Calculated properties

AlS4SiTl [P2] by r²SCAN → ΔH_f -0.9 eV per atom
EuZn2As2 [P-3m1] by r2SCAN+rVV10 → ΔH_f -0.8 eV per atom
MgNi2In2Sn [R3m] by r²SCAN → ΔH_f -0.2 eV per atom
BaGe3Ir [I4mm] by r2SCAN+rVV10 → ΔH_f -0.6 eV per atom
Co4IPr2Th [P-6m2] by GGA-PBEsol → ΔH_f -0.4 eV per atom
half-Heusler GePdTi by r²SCAN → ΔH_f -0.7 eV per atom
NiTh [P21/m] by GGA-PBE → ΔH_f -0.4 eV per atom
TlCaCl3 [Cmcm] by r2SCAN+rVV10 → ΔH_f -2.2 eV per atom
F6PbTi [R-3m] by r²SCAN → ΔH_f -3.3 eV per atom
Hg5In2Te8 [I-4m2] by GGA-PBE → ΔH_f -0.2 eV per atom
cubic Cl3CsPb [Pm-3m] by r2SCAN+rVV10 → ΔH_f -1.8 eV per atom
NaO4ScTi [Pnma] by r2SCAN+rVV10 → ΔH_f -3.3 eV per atom
Al2O7Rh2Zn [P-1] by r²SCAN → ΔH_f -2.0 eV per atom
As2Fe2Pb [Pm] by r²SCAN → ΔH_f 0.0 eV per atom
Cu4Ga4Tm3 [Immm] by r²SCAN → ΔH_f -0.5 eV per atom
3R-CuLaO2 by GGA-PBEsol → ΔH_f -2.3 eV per atom
CdPt3O6 [Cmmm] by r²SCAN → ΔH_f -0.8 eV per atom
O3PaRb [R-3] by r²SCAN → ΔH_f -3.3 eV per atom
ReRh2Ir [I4/mmm] by r²SCAN → ΔH_f -0.1 eV per atom
Er2Cu4P5 [I4/mmm] by r²SCAN → ΔH_f -0.7 eV per atom
AlCa3N3 [Pnma] by r²SCAN → ΔH_f -1.2 eV per atom
TiRu2Si2 [I4/mmm] by r²SCAN → ΔH_f -0.6 eV per atom
RhGeAs [Pmn21] by r²SCAN → ΔH_f -0.4 eV per atom
F6Hg2Sr [P-3m1] by r²SCAN → ΔH_f -2.5 eV per atom
AcPtSn [P21/c] by r2SCAN+rVV10 → ΔH_f -1.0 eV per atom
Co5Ir3P4 [P-4m2] by r²SCAN → ΔH_f -0.5 eV per atom
Os3Pa [Pm-3m] by GGA-PBE → ΔH_f -0.1 eV per atom
GeNiTe [Pca21] by r²SCAN → ΔH_f -0.1 eV per atom
CsSb4SnTa3 [P6/mmm] by r2SCAN+rVV10 → ΔH_f -0.3 eV per atom
Cu4Si4Tm3 [Immm] by r²SCAN → ΔH_f -0.7 eV per atom
CuF6Nb [P-31c] by r²SCAN → ΔH_f -2.8 eV per atom
MgNi2Sb [Fm-3m] by r2SCAN+rVV10 → ΔH_f -0.2 eV per atom